| Compound | Symmetry | Method | Remark | Bulk over shear modulus | Longitudinal sound speed [km/s] | Transverse sound speed [km/s] | Mean sound speed [km/s] | Debye temperature [K] | Minimum lattice thermal conductivity [W/(m K)] |
|---|---|---|---|---|---|---|---|---|---|
| In2CuRh4Ni | P4/mmm | DFT (r2SCAN) | metallic, and in good metals electrons carry most of the heat | 2.95 | 5.03 | 2.43 | 2.73 | 333 | 0.92 |
| Mg5Al | P-62m | DFT (r2SCAN) | metallic, and in good metals electrons carry most of the heat | 2.44 | 5.97 | 3.07 | 3.44 | 369 | 0.88 |
| HfAl2Ba3O8 | P-3m1 | DFT (r2SCAN) | - | 1.81 | 5.67 | 3.20 | 3.56 | 428 | 1.1 |
| FeVO4·H2O | P-1 | r²SCAN+U | - | 1.55 | 6.04 | 3.55 | 3.94 | 533 | 1.5 |
| MnSnP2O8 | P21/m | r²SCAN+U | - | 1.14 | 4.83 | 3.07 | 3.38 | 435 | 1.1 |
| Mg3Sr3Ba2 | Immm | DFT (r2SCAN) | metallic, and in good metals electrons carry most of the heat | 1.41 | 3.11 | 1.87 | 2.07 | 176 | 0.31 |
| Fe7MnSr8O24 | Pm-3m | r²SCAN+U | metallic, and in good metals electrons carry most of the heat | 1.59 | 7.34 | 4.30 | 4.76 | 631 | 1.8 |
| Mo2Ta6Hf | C2/m | DFT (r2SCAN) | metallic, and in good metals electrons carry most of the heat | 2.68 | 4.43 | 2.21 | 2.48 | 283 | 0.72 |
| PtNi3La4 | Pmm2 | DFT (r2SCAN) | metallic, and in good metals electrons carry most of the heat | 4.28 | 3.18 | 1.34 | 1.52 | 158 | 0.40 |
| Zn7Mn | Fm-3m | DFT (r2SCAN) | metallic, and in good metals electrons carry most of the heat | 2.20 | 4.39 | 2.33 | 2.61 | 323 | 0.87 |
| Ga5Ni2Hf | I4/mmm | DFT (r2SCAN) | metallic, and in good metals electrons carry most of the heat | 1.83 | 4.91 | 2.76 | 3.07 | 376 | 0.98 |
| YCrS3 | Pnma | DFT (r2SCAN) | - | 1.78 | 6.10 | 3.46 | 3.84 | 435 | 1.0 |
| Pt2Nd | Fd-3m | DFT (r2SCAN) | metallic, and in good metals electrons carry most of the heat | 2.25 | 4.19 | 2.21 | 2.48 | 274 | 0.66 |
| ordered Ba0.5Sr0.5Sn | Amm2 | DFT (r2SCAN) | metallic, and in good metals electrons carry most of the heat | 1.61 | 3.42 | 1.99 | 2.21 | 197 | 0.37 |
| Mg23Y6C | Fm-3m | DFT (r2SCAN) | metallic, and in good metals electrons carry most of the heat | 1.67 | 5.54 | 3.20 | 3.55 | 367 | 0.80 |
| Sc2CdS4 thiospinel | - | DFT (r2SCAN) | - | 2.86 | 5.66 | 2.76 | 3.11 | 328 | 0.79 |
| Co4SrSi6 | I-42m | DFT (r2SCAN) | metallic, and in good metals electrons carry most of the heat | 2.13 | 6.80 | 3.65 | 4.08 | 503 | 1.3 |
| CoFe3Sb2P6O24 | R3 | r²SCAN+U | - | 1.88 | 5.11 | 2.85 | 3.17 | 400 | 1.1 |
| GaAgSiSe4 | I-4 | r²SCAN+rVV10 | - | 2.28 | 3.55 | 1.86 | 2.08 | 213 | 0.47 |
| AlInBa2O5 | Imma | DFT (r2SCAN) | - | 1.90 | 5.70 | 3.17 | 3.53 | 423 | 1.1 |
| Cu4La2CaSi4 | Immm | DFT (r2SCAN) | metallic, and in good metals electrons carry most of the heat | 1.77 | 5.46 | 3.10 | 3.45 | 384 | 0.91 |
| PdFeNi2O6 | R3 | r²SCAN+U | metallic, and in good metals electrons carry most of the heat | 3.00 | 6.77 | 3.25 | 3.66 | 505 | 1.6 |
| Y3MgRhIr2In2 | Amm2 | DFT (r2SCAN) | metallic, and in good metals electrons carry most of the heat | 3.08 | 4.16 | 1.98 | 2.22 | 240 | 0.59 |
| In2NbHf3 | Cmmm | DFT (r2SCAN) | metallic, and in good metals electrons carry most of the heat | 2.30 | 4.06 | 2.13 | 2.38 | 258 | 0.61 |